Calculated properties

Formula  Symmetry  Functional  Remark  Result
SrSc2O2  I4/mmm  r²SCAN  -  maximum on-site magnetic moment 0.09 μ_B; μ_0M 0.00 T; magnitude of the spin polarisation of the Fermi-level density of states 0.00 %
Na2VO(SO4)2  Cc  r2SCAN+U+rVV10  the magnetic order is undecided  maximum on-site magnetic moment 0.71 μ_B; μ_0M 0.00 T; energetic preference for ferromagnetism over the lowest-lying alternative ordering 0.0 meV per magnetic atom
NiN2O2F4  P2_1/c  r2SCAN+rVV10  -  maximum on-site magnetic moment 1.67 μ_B; μ_0M 0.00 T; energetic preference for ferromagnetism over the lowest-lying alternative ordering -72 meV per magnetic atom
Cu2Ti2O5  C2/m  r²SCAN  the magnetic order is undecided  maximum on-site magnetic moment 0.10 μ_B; μ_0M 0.00 T; magnitude of the spin polarisation of the Fermi-level density of states 0.00 %
Ta8MnB18  R-3m  r²SCAN  -  maximum on-site magnetic moment 3.50 μ_B; μ_0M 0.00 T; magnitude of the spin polarisation of the Fermi-level density of states 0.00 %; energetic preference for ferromagnetism over the lowest-lying alternative ordering -76 meV per magnetic atom
YMo5  P2_1/c  r²SCAN  -  maximum on-site magnetic moment 0.20 μ_B; μ_0M 0.01 T; magnitude of the spin polarisation of the Fermi-level density of states 2 %; energetic preference for ferromagnetism over the lowest-lying alternative ordering 9 meV per magnetic atom
PbCu2O3  C2/c  r2SCAN+U  -  maximum on-site magnetic moment 0.65 μ_B; μ_0M 0.00 T; energetic preference for ferromagnetism over the lowest-lying alternative ordering -10.2 meV per magnetic atom
Fe2OCl4  Pnnm  r2SCAN+U+rVV10  -  maximum on-site magnetic moment 3.56 μ_B; μ_0M 0.00 T; energetic preference for ferromagnetism over the lowest-lying alternative ordering -199.5 meV per magnetic atom
HfMnSn2  Pbam  r²SCAN  -  maximum on-site magnetic moment 3.51 μ_B; μ_0M 0.00 T; magnitude of the spin polarisation of the Fermi-level density of states 0.00 %; energetic preference for ferromagnetism over the lowest-lying alternative ordering -30 meV per magnetic atom
Ca2WAl  Imma  r²SCAN  the magnetic order is undecided  maximum on-site magnetic moment 0.04 μ_B; μ_0M 0.02 T; magnitude of the spin polarisation of the Fermi-level density of states 1 %
Ba2Mn2OSe2F2  I4/mmm  r²SCAN  -  maximum on-site magnetic moment 4.02 μ_B; μ_0M 0.00 T; energetic preference for ferromagnetism over the lowest-lying alternative ordering -118 meV per magnetic atom
BiNi3O6  P-31c  r2SCAN+U+rVV10  -  maximum on-site magnetic moment 1.66 μ_B; μ_0M 0.00 T; energetic preference for ferromagnetism over the lowest-lying alternative ordering -15 meV per magnetic atom
LiMg2VNi2  I4_1/amd  r²SCAN  -  maximum on-site magnetic moment 1.17 μ_B; μ_0M 0.08 T; magnitude of the spin polarisation of the Fermi-level density of states 25 %; energetic preference for ferromagnetism over the lowest-lying alternative ordering -26 meV per magnetic atom
SrCaCrTiO6  Pc  r2SCAN+U  -  maximum on-site magnetic moment 1.65 μ_B; μ_0M 0.00 T; energetic preference for ferromagnetism over the lowest-lying alternative ordering -9 meV per magnetic atom
LaMn2GeSi  I4mm  r²SCAN  -  maximum on-site magnetic moment 3.63 μ_B; μ_0M 0.00 T; magnitude of the spin polarisation of the Fermi-level density of states 0.00 %; energetic preference for ferromagnetism over the lowest-lying alternative ordering -125 meV per magnetic atom
Y2CrMnC4  Pmn2_1  r²SCAN  -  maximum on-site magnetic moment 2.20 μ_B; μ_0M 0.00 T; magnitude of the spin polarisation of the Fermi-level density of states 0.00 %; energetic preference for ferromagnetism over the lowest-lying alternative ordering -12 meV per magnetic atom
CaLaMo2O7  C2/c  r2SCAN+U  -  maximum on-site magnetic moment 1.12 μ_B; μ_0M 0.24 T; energetic preference for ferromagnetism over the lowest-lying alternative ordering 9 meV per magnetic atom
Co4Sn  I4/m  r²SCAN  -  maximum on-site magnetic moment 1.76 μ_B; μ_0M 1.22 T; magnitude of the spin polarisation of the Fermi-level density of states 42 %; energetic preference for ferromagnetism over the lowest-lying alternative ordering 43 meV per magnetic atom
Sr8Ni4O15  C2/m  r²SCAN  -  maximum on-site magnetic moment 0.64 μ_B; μ_0M 0.00 T; magnitude of the spin polarisation of the Fermi-level density of states 0.00 %; energetic preference for ferromagnetism over the lowest-lying alternative ordering -38.4 meV per magnetic atom
Ti2MnNi4Sb4  I-42m  r2SCANh  the magnetic order is undecided  maximum on-site magnetic moment 4.03 μ_B; μ_0M 0.17 T; energetic preference for ferromagnetism over the lowest-lying alternative ordering 53 meV per magnetic atom
Fe2WO6  Aea2  r2SCAN+U  -  maximum on-site magnetic moment 3.68 μ_B; μ_0M 0.00 T; energetic preference for ferromagnetism over the lowest-lying alternative ordering -178 meV per magnetic atom
CrNi2Ga2  Cmmm  r²SCAN  -  maximum on-site magnetic moment 2.91 μ_B; μ_0M 0.00 T; magnitude of the spin polarisation of the Fermi-level density of states 0.00 %
AuGaSiF6  P3  r²SCAN  -  maximum on-site magnetic moment 0.07 μ_B; μ_0M 0.00 T; magnitude of the spin polarisation of the Fermi-level density of states 43 %
Ti3Mn  Fm-3m  r²SCAN  -  maximum on-site magnetic moment 3.39 μ_B; μ_0M 0.22 T; magnitude of the spin polarisation of the Fermi-level density of states 74 %